Relaxed structures from a DFT study of O on Te's site in Bi3SbTe6 (R-3m)

They can include metastable forms and reference structures, such as a clean host or a free molecule. Learned potentials proposed many of the starting structures, and made any amorphous part.

A periodic cell (Bi18OSb6Te35, charge -1, net moment 1 μB), relaxed in DD-RSH-CAM with forces of up to 0.18 eV/Å left:
60
Lattice="-4.3691 -2.5225 -10.4233 8.7383 5.045 -10.4233 0 -15.1351 0" pbc="T T T"
Sb 4.37 -7.571 -18.873
Bi 4.369 -0.026 -18.827
Te 4.391 -10.021 -17.166
Te 2.242 -6.359 -17.118
Te 4.389 -2.536 -17.067
Te 2.149 1.237 -17.146
Te 0.014 -5.055 -14.265
Te 0.079 -12.672 -14.174
Te 2.288 -8.874 -14.167
Te 6.463 -8.862 -14.171
Te 4.374 -5.096 -14.213
Te 2.177 -1.165 -14.175
Te 6.565 -1.151 -14.168
O 4.371 2.522 -13.058
Bi 2.448 -11.513 -12.463
Bi -2.158 -11.354 -12.5
Bi 0.05 -7.578 -12.51
Sb 4.389 -7.57 -12.507
Bi -2.189 -3.803 -12.505
Bi 2.196 -3.76 -12.499
Bi 6.571 -3.738 -12.512
Sb 0.024 0.012 -12.516
Bi 4.363 0.307 -12.463
Bi 6.278 3.622 -12.447
Te -2.197 -13.865 -10.453
Te 0.057 -10.14 -10.469
Te -2.165 -6.314 -10.459
Te 2.184 -6.297 -10.452
Te 6.558 -6.286 -10.457
Te 0.003 -2.54 -10.45
Te 4.357 -2.45 -10.469
Te 8.686 5.013 -10.485
Te 4.369 -10.061 -10.392
Te 2.152 1.241 -10.372
Te 6.582 1.242 -10.39
Bi -2.218 -1.281 -8.466
Bi -0.038 -12.631 -8.368
Bi -2.173 -8.864 -8.444
Bi 2.16 -8.801 -8.366
Bi 6.532 -8.819 -8.402
Sb -0.002 -5.044 -8.45
Bi 4.345 -5.02 -8.445
Bi 2.15 -1.288 -8.367
Bi 6.568 -1.298 -8.366
Sb 4.34 2.504 -8.374
Te -2.251 -11.374 -6.677
Te 2.224 -11.373 -6.675
Te -0.015 -7.492 -6.693
Te -2.114 -3.803 -6.744
Te 2.131 -3.834 -6.677
Te 4.372 0.043 -6.677
Te 4.366 -7.545 -6.641
Te -0.042 -0.025 -6.633
Te 0.001 -10.078 -3.839
Te 2.147 -6.276 -3.79
Te -0.071 -2.589 -3.751
Te 2.235 1.29 -3.773
Bi -0.019 -12.61 -2.081
Sb 0.009 -5.029 -2.087
Te 0.01 -7.574 -0.029

A periodic cell (Bi18OSb6Te35, charge -2), relaxed in DD-RSH-CAM with forces of up to 0.20 eV/Å left:
60
Lattice="-4.3691 -2.5225 -10.4233 8.7383 5.045 -10.4233 0 -15.1351 0" pbc="T T T"
Sb 4.382 -7.571 -18.856
Bi 4.368 -0.038 -18.821
Te 4.395 -10.009 -17.166
Te 2.246 -6.366 -17.124
Te 4.4 -2.541 -17.074
Te 2.177 1.253 -17.123
Te 0.079 -12.653 -14.168
Te 6.481 -8.855 -14.152
Te 0.014 -5.06 -14.247
Te 4.376 -5.106 -14.196
Te 2.193 -1.175 -14.167
Te 2.287 -8.883 -14.147
Te 6.558 -1.148 -14.148
O 4.424 2.554 -13.096
Bi 2.46 -11.515 -12.513
Bi -2.157 -11.34 -12.495
Bi 0.04 -7.585 -12.5
Sb 4.395 -7.591 -12.472
Bi -2.178 -3.786 -12.484
Bi 2.208 -3.768 -12.493
Bi 6.56 -3.743 -12.501
Sb 0.067 0.036 -12.489
Bi 4.367 0.318 -12.513
Bi 6.289 3.63 -12.466
Te 0.065 -10.15 -10.465
Te -2.169 -6.309 -10.452
Te 6.561 -6.294 -10.452
Te 4.353 -2.438 -10.466
Te -2.174 -13.856 -10.436
Te 4.374 -10.079 -10.387
Te 2.191 -6.312 -10.447
Te 0.022 -2.524 -10.433
Te 2.181 1.258 -10.355
Te 6.569 1.258 -10.384
Bi -2.139 -8.888 -8.48
Bi 4.342 -4.979 -8.481
Bi -2.218 -1.281 -8.478
Bi -0.015 -12.633 -8.358
Bi 2.168 -8.788 -8.366
Bi 6.521 -8.814 -8.396
Sb 0.004 -5.033 -8.429
Bi 2.16 -1.265 -8.357
Bi 6.584 -1.299 -8.366
Sb 4.35 2.511 -8.342
Te -2.252 -11.368 -6.672
Te 2.23 -11.364 -6.668
Te -0.019 -7.486 -6.698
Te -2.103 -3.805 -6.743
Te 2.138 -3.835 -6.671
Te 4.385 0.044 -6.671
Te 4.367 -7.534 -6.648
Te -0.022 -0.013 -6.617
Te -0.003 -10.073 -3.822
Te 2.138 -6.271 -3.773
Te -0.056 -2.575 -3.729
Te 2.256 1.303 -3.742
Bi 0.001 -12.608 -2.062
Sb -0.006 -5.013 -2.048
Te 0 -7.562 -0.024
Te -0.01 -0.008 -0.021

A periodic cell (Bi18OSb6Te35, charge +2), relaxed in DD-RSH-CAM with forces of up to 0.25 eV/Å left:
60
Lattice="-4.3691 -2.5225 -10.4233 8.7383 5.045 -10.4233 0 -15.1351 0" pbc="T T T"
Sb 4.329 -7.642 -18.906
Bi 4.333 -0.049 -18.764
Te 4.36 -10.048 -17.16
Te 2.102 1.19 -17.131
Te 2.237 -6.462 -17.049
Te 4.332 -2.538 -16.975
Te 6.381 -8.515 -14.441
Te -0.008 -5.071 -14.345
Te 0.002 -12.693 -14.155
Te 2.186 -8.828 -14.154
Te 4.322 -5.115 -14.189
Te 2.137 -1.259 -14.143
Te 6.576 -1.272 -14.143
O 6.113 -10.317 -13.853
Bi -2.26 -11.411 -12.501
Bi -0.039 -7.535 -12.53
Sb 4.316 -7.5 -12.521
Bi 2.096 -3.855 -12.48
Bi -2.139 -3.842 -12.543
Bi 6.599 -3.833 -12.494
Sb -0.013 -0.023 -12.478
Bi 2.001 -11.268 -12.301
Bi 4.351 -0.267 -12.258
Bi 6.682 3.609 -12.197
Te -2.232 -13.913 -10.459
Te -0.012 -10.129 -10.497
Te -2.187 -6.318 -10.462
Te 4.339 -2.577 -10.453
Te 8.683 5.002 -10.518
Te 4.36 -10.132 -10.392
Te 2.157 -6.321 -10.438
Te 6.529 -6.333 -10.433
Te -0.034 -2.558 -10.434
Te 2.155 1.215 -10.41
Te 6.549 1.077 -10.288
Bi -0.041 -12.673 -8.382
Bi 6.496 -8.89 -8.398
Sb -0.026 -5.072 -8.448
Sb 4.338 2.455 -8.443
Bi 2.169 -8.901 -8.334
Bi -2.286 -8.769 -8.325
Bi 4.341 -5.21 -8.272
Bi 6.521 -1.359 -8.258
Bi -2.148 -1.272 -8.3
Bi 2.126 -1.309 -8.337
Te -2.252 -11.361 -6.762
Te 2.219 -11.443 -6.673
Te -0.013 -7.517 -6.68
Te 2.095 -3.862 -6.669
Te -2.127 -3.84 -6.689
Te -0.034 -15.149 -6.562
Te 4.337 -7.668 -6.559
Te 4.339 0.006 -6.637
Te -0.034 -10.113 -3.913
Te 2.1 -6.323 -3.813
Te 2.243 1.276 -3.799
Te -0.003 -2.664 -3.719
Bi -0.011 -12.58 -2.147
Sb 0.041 -5.11 -2.074
Te 0.001 -7.62 -0.031

A periodic cell (Bi18OSb6Te35, charge +1, net moment 1 μB), relaxed in DD-RSH-CAM with forces of up to 0.23 eV/Å left:
60
Lattice="-4.3691 -2.5225 -10.4233 8.7383 5.045 -10.4233 0 -15.1351 0" pbc="T T T"
Sb 4.326 -7.64 -18.894
Bi 4.333 -0.058 -18.775
Te 4.355 -10.053 -17.162
Te 2.107 1.184 -17.128
Te 2.239 -6.475 -17.044
Te 4.365 -2.554 -17.002
Te 6.382 -8.523 -14.432
Te 0.01 -5.065 -14.304
Te 0.014 -12.703 -14.159
Te 4.323 -5.11 -14.176
Te 2.198 -8.857 -14.145
Te 2.161 -1.226 -14.14
Te 6.566 -1.244 -14.141
O 6.062 -10.324 -13.875
Bi -2.237 -11.41 -12.487
Bi -0.02 -7.557 -12.517
Sb 4.312 -7.503 -12.519
Bi -2.157 -3.844 -12.525
Bi 6.567 -3.792 -12.463
Sb -0.004 -0.023 -12.485
Bi 2.135 -3.804 -12.45
Bi 4.369 -0.01 -12.374
Bi 2.098 -11.359 -12.332
Bi 6.561 3.533 -12.245
Te -2.227 -13.919 -10.456
Te 0.034 -10.168 -10.505
Te -2.186 -6.327 -10.458
Te 8.63 4.964 -10.542
Te 4.356 -10.149 -10.383
Te 2.154 -6.33 -10.433
Te 6.529 -6.339 -10.428
Te -0.032 -2.558 -10.429
Te 4.339 -2.512 -10.43
Te 2.151 1.196 -10.383
Te 6.549 1.061 -10.273
Bi -0.035 -12.676 -8.375
Bi 6.484 -8.879 -8.395
Bi -2.244 -8.799 -8.363
Sb -0.022 -5.075 -8.433
Bi 4.335 -5.105 -8.356
Sb 4.336 2.443 -8.414
Bi 2.178 -8.883 -8.33
Bi 6.514 -1.375 -8.259
Bi -2.184 -1.288 -8.339
Bi 2.139 -1.329 -8.334
Te -2.254 -11.368 -6.75
Te 2.22 -11.448 -6.664
Te -0.012 -7.517 -6.676
Te -2.13 -3.845 -6.696
Te 4.338 -7.622 -6.597
Te 2.09 -3.879 -6.65
Te -0.062 -0.037 -6.578
Te 4.341 -0.007 -6.617
Te -0.047 -10.107 -3.87
Te 2.107 -6.329 -3.808
Te 2.236 1.266 -3.787
Te -0.02 -2.674 -3.715
Bi -0.016 -12.592 -2.118
Sb 0.039 -5.109 -2.078
Te 0.001 -7.628 -0.023
